Calculated properties

Task: estimate the r²SCAN result for an O atom (bonded to 2 Ga; to 1 In and 2 Ga without the defect; 3.98 Å from the defect) at an O vacancy (charge +2; the missing O was bonded to 1 In and 2 Ga; nearest metals Ga at 1.9 Å, In at 2.2 Å, Ga at 2.3 Å, Ga at 3.2 Å and Ga at 3.3 Å) in amorphous InGaO_x (In/Ga = 1/5) (remark: such values missed their lab check; a learned potential made the glass).
Answer: quadrupole coupling C_Q of ¹⁷O -5.69 MHz and field-gradient asymmetry η 0.39

Q: What does r2SCAN+rVV10 give for the etch step *GaCl + HCl(g) → *GaCl-Cl + H (on 1 P), where Cl is shared with Ga (HCl splitting its H-Cl bond; once the site has reacted with 1 HCl) on clean GaP(110) (A = 1.25 nm² per surface cell) (remark: the saddle covers only a later part of the step)?
A: The zero-point correction to the activation barrier (from the start of the path) is 0.00 eV and the zero-point correction to the transition-state energy (relative to the separated reactants) is 0.07 eV.

Q: What does HSE06 ΔSCF on HSE06+D3(BJ) geometries give for an O atom (bonded to 1 H at 0.97 Å and 2 Hf at 2.10 to 2.17 Å; bonded to the added H; 1.1 Å into the amorphous HfO2 from the interface) at Cl on S's site with added H (charge +1; spin moment 1 μB; 0.6 Å into the monolayer MoS2 from the interface) in a stack of amorphous HfO2 on single-layer MoS2 (remark: atoms' shifts narrowly missed their lab check; one small model of the interface; the mean of any spin-split line)?
A: The core-level O 1s binding-energy shift (relative to the same atom without the defect) is 2.70 eV.

Task: estimate the GGA-PBEsol result for the solute Zn on the (111) surface of Cu in Fm-3m (unreconstructed, with the B step (close-packed, with a triangular microfacet), on the vicinal (332) surface with terraces 11.7 Å wide, one Zn per 7.6 Å of step, with Zn in place of a step-edge Cu atom) (remark: converged only to about 0.04 eV).
Answer: change in the work function from the clean surface's 0.01 eV

Q: What does r²SCAN give for the Si_Hf–P_Si pair in hafnon (HfSiO4) (charge state -1) (remark: such values missed their lab check)?
A: The initial-state O 1s binding-energy shift from the perfect crystal (one atom 2.9 Å from the defect's centre) is 0.59 eV, the initial-state O 1s binding-energy shift from the perfect crystal (one atom 3.0 Å from the defect's centre) is -1.45 eV, the initial-state O 1s binding-energy shift from the perfect crystal (one atom 3.1 Å from the defect's centre) is 0.31 eV, the initial-state O 1s binding-energy shift from the perfect crystal (one atom 3.7 Å from the defect's centre) is 0.04 eV and the initial-state O 1s binding-energy shift from the perfect crystal (one atom 3.8 Å from the defect's centre) is -0.15 eV.

Q: What does PBE0-D3(BJ)//ωB97X-D3(BJ) give for the gas-phase dissociative ionization e⁻ + CrO2(OH)(OiPr) → CrO(OH)(OiPr) + O⁺ + 2 e⁻ (remark: not checked against measurements; the double hybrid and the other functionals disagree)?
A: The thermochemical threshold energy at 0 K is 17.93 eV.

Q: What does r²SCAN give for Al on Si's site next to interstitial F in 4H-SiC in P63mc (on the hexagonal site of Si, net spin 1 μB at charge -1 and 0 μB at charge -2) (remark: one charge is never the lowest (negative U); the pair isn't bound at some charges; such values missed their lab check)?
A: The effective phonon energy (charge -1, along the -1/-2 configuration coordinate) is 36 meV, the relaxation energy (charge -2, from the geometry of charge -1) is 0.99 eV, the Huang Rhys factor (charge -2, from the geometry of charge -1) is 16, the effective phonon energy (charge -2, along the -1/-2 configuration coordinate) is 59 meV and the emission width at 0 K (electron capture at charge -1) is 0.57 eV.

Q: What does PBEsol (partly with r2SCAN force constants) + T-matrix and Boltzmann transport give for the Br_O defect in zinc indium gallium oxide ZnInGaO4 in R3m, no. 160 (defects of charge +1 on oxygen sites surrounded by 1 Ga and 3 Zn, ordered structural model, phonon scattering by carriers ignored, mean over crystal directions) (remark: the same calculation in r2SCAN missed its lab check on dopants that give free carriers; the defect's scattering is probably a little low; the real, disordered material conducts heat much less well)?
A: The lattice thermal conductivity at 300 K (1e17 defects/cm³) is 22.7 W/(m K), the lattice thermal conductivity at 300 K (1e18 defects/cm³) is 22.6 W/(m K), the lattice thermal conductivity at 300 K (1e19 defects/cm³) is 21.6 W/(m K), the lattice thermal conductivity at 300 K (1e20 defects/cm³) is 17.5 W/(m K) and the lattice thermal conductivity at 300 K (1e21 defects/cm³) is 10.8 W/(m K).

Task: estimate the r²SCAN result for the Ag_B defect in hafnium boride HfB2 in P6/mmm, no. 191 (element-rich limits at μi = μi(pure element) or where a vacancy formation energy reaches zero, other compounds neglected) (remark: not checked against measurements; may not be converged with the cell's size).
Answer: solution energy (Hf-rich, Ag from bulk Ag) 4.43 eV and solution energy (B-rich, Ag from bulk Ag) 6.03 eV

Task: estimate the harmonic transition-state theory on optB88-vdW//rev-vdW-DF2 result for the reaction Al(CH3)3I* + ZrI3* → Al(CH3)2I* + Zr(CH3)I3* on Al-terminated D023-ZrAl3(110) (remark: the same calculation in rev-vdW-DF2 missed its lab check on barriers; an adsorbate has partly split; the saddle is only one stage's, and another may be higher; the barrier may be too low, as DFT didn't follow the whole path; DFT didn't follow the whole path).
Answer: log10 of the forward rate constant in s⁻¹ (200 °C, per site at unit coverages) 7.5, log10 of the forward rate constant in s⁻¹ (300 °C, per site at unit coverages) 8.1 and log10 of the forward rate constant in s⁻¹ (400 °C, per site at unit coverages) 8.5

Task: estimate the r²SCAN result for a Ga atom (bonded to 4 O at 1.82 to 1.88 Å) (the higher in coupling of 2 such) in amorphous GaZnO_x (Ga/Zn = 5/1) (sample 3, generated by quenching, no defect introduced) (remark: such values missed their lab check; a learned potential made the glass).
Answer: quadrupole coupling C_Q of ⁷¹Ga 16.8 MHz and field-gradient asymmetry η 0.69

Task: estimate the HSE06 on r2SCAN geometries result for an In atom (bonded to 6 O; 3.45 Å from the defect) at an O vacancy holding two H (charge +2; as one H on metal and a hydroxyl; the missing O was bonded to 2 In, 1 Ga and 1 Zn; nearest metals In at 2.2 Å, Zn at 2.2 Å, In at 2.3 Å, Ga at 2.3 Å and In at 3.4 Å) in amorphous In-Ga-Zn oxide (In:Ga:Zn = 5:1:3) (remark: such values missed their lab check, which had only other elements; a learned potential made the glass; the sign means little, as η is near 1).
Answer: quadrupole coupling C_Q of ¹¹⁵In 186 MHz

Task: estimate the harmonic transition-state theory on r2SCAN+rVV10//rev-vdW-DF2 result for the elementary step CH3OH* → CH3* + OH* over Rh(211) at an (EtCp) precoverage of 1.7 per nm² (lateral cell area: 1.78 nm²) (remark: the same calculation in rev-vdW-DF2 missed its lab check on clean surfaces' barriers; a lower path, on which other bonds change too, may exist; the slab's lower magnetic state isn't used).
Answer: log10 of the forward rate constant in s⁻¹ (200 °C) -3.8, log10 of the forward rate constant in s⁻¹ (300 °C) -0.9, log10 of the forward rate constant in s⁻¹ (400 °C) 1.2, log10 of the backward rate constant in s⁻¹ (300 °C, per site at unit coverages) -11.1 and log10 of the reaction probability per collision from the gas (300 °C, if the layer doesn't block it) -9.3

Task: estimate the TASK result for C on As's site with added H near the interface of Al2O3 on As-terminated In0.5Ga0.5As(001) (at a depth of 3.8 Å in In0.5Ga0.5As, measured from interface 1 between its upper As-terminated (001) face and Al2O3) (remark: one site in one model; a metastable level in HSE06; the same calculation in HSE06 missed its lab check).
Answer: transition level above valence band of In0.5Ga0.5As (-1/-2) 0.81 eV

Q: What does r²SCAN give for an In atom (bonded to 6 O at 2.13 to 2.30 Å) in amorphous oxide with a metal composition of In:Ga:Zn = 10:1:1 (sample 7, generated by quenching, no defect introduced) (remark: such values missed their lab check, which had only other elements; a learned potential made the glass)?
A: The quadrupole coupling C_Q of ¹¹⁵In is 211 MHz and the field-gradient asymmetry η is 0.76.

Task: estimate the r2SCAN+rVV10 result for a shorted capacitor of polar (Pca21) Hf0.5Zr0.5O2 (001) between Ni(111) electrodes (8 cation planes thick, ordered alloy, fcc Ni strained to fit the film, abrupt single-domain model, polarization counted from cubic fluorite, planes counted from the interface that the polarization points away from) (remark: not checked against measurements).
Answer: mean cation Bader charge in cation plane 1 2.56 e, mean cation Bader charge in cation plane 2 2.67 e, mean cation Bader charge in cation plane 3 2.67 e, mean cation Bader charge in cation plane 4 2.67 e, mean cation Bader charge in cation plane 5 2.67 e and mean cation Bader charge in cation plane 6 2.67 e